Computed values

Crystal  Symmetry  System  Theory  Remark  Computed band gap [eV]  lab value
rhombohedral KNaBeGeI6  R3  -  DFT-LDA  -  3.0  -
triclinic Ag2ZnBr2I2  P1  -  HSE  -  3.2  -
HfV2SiC4  P3m1  at 16 GPa  HSE  -  0.0  -
cubic Mn4Rh4CuIr3Si4  P-43m  -  HISS  -  0.0  -
triclinic SnPbCd2Br4I4  P-1  +1.5% (100) biaxial strain  B3LYP  -  3.2  -
orthorhombic Pb3SnS4  Cmmm  -  PBE0  -  1.1  -
monoclinic SrCaMg4O6  C2/m  +1% (001) biaxial strain  HSE  -  4.9  -
ZnCdHg4S2Se4  Cm  +4.5% biaxial strain in the (100) plane, other dimensions held  HSE  -  0.4  -
Mg3Zn3S4Se2  P3m1  -1% uniaxial strain along [1-100]  GGA-PBEsol  -  1.9  -
Ca2Mg2SiGe  Cm  -  HSE  -  0.3  -
triclinic CuAgAl2S2Te2  P1  ordered P1 structure with 67% unlike-atom pairs  OFR2  -  1.4  -
hexagonal Ti3ZrBi2P2  P-6m2  pressure: 2.5 GPa  HSE12s+SOC  -  0.0  -
pyrite-type GeN2  -  -0.5% (001) biaxial strain  HSEsol  -  3.9  -
monoclinic Co3CuAl4  P2/m  under uniaxial strain of +2.4% in the [001] direction  GGA-PBEsol  -  0.0  -
Ag15P4S16Cl3  I-43d  +1.5% biaxial strain in the (110) plane  GGA-PBEsol  doubtful: the cells may differ in a second way, such as a distortion that only some of them made, so their differences needn't come from the stated change  1.1  -
tetragonal Pt3Ni4Cu  I4/mmm  pressure: 5 GPa  PBEsol+DMFT  -  0.0  -
tetragonal Mn2IrCo2PdAl2  P4mm  -  GGA-PBEsol  -  0.0  -
monoclinic ZrSnTeS2Se  Cm  -  HSE03  -  0.0  -
rhombohedral Ni5CuGe2  R-3m  -  HSE  -  0.0  -
trigonal MgCd2HgTe4  P3m1  ordered P3m1 structure with 30% unlike-atom pairs  HSE  -  1.1  -
tetragonal SrNiPb3  I4mm  at the lattice parameters of SrNiGe3  GGA-PBEsol  -  0.0  -
cubic Hf3NbN  Pm-3m  -  HSE  -  0.0  -
rhombohedral Hg5SSeTe3  R3m  +0.8% (0001) biaxial strain  HSE  -  0.0  -
orthorhombic WO3  Pbcn  -  HSE  -  2.8  WO3 (monoclinic, P21/c): band gap = 2.79 eV (powder, sheet-like crystals with predominant {002} facets)
Ti4SiC3  P63/mmc  on the lattice of Ti4GaC3  GGA-PBEsol  -  0.0  -
hexagonal BiSF  P63mc  -  HSE06+D3(BJ)  -  2.3  -
tetragonal Lu2WMo  P4mm  at the lattice parameters of Sc2WMo  WC  -  0.0  -
Li2PbSnS2Se2  P2  -1.5% biaxial strain in the (001) plane  TASK  -  2.7  -
c-BN  -  -  RS-DDH  -  6.3  band gap = 6.0 eV (cubic (zincblende), indirect)
triclinic GaB4As3PSb  P1  -  PBE0  -  2.2  -
monoclinic Li4CdN2  C2/m  +2.4% (0001) biaxial strain  GGA-PBEsol  -  0.7  -
tetragonal Sc2Pd2Pb  P4/mbm  biaxially strained by +3% in the (110) plane, cell otherwise fixed  HSE  -  0.0  -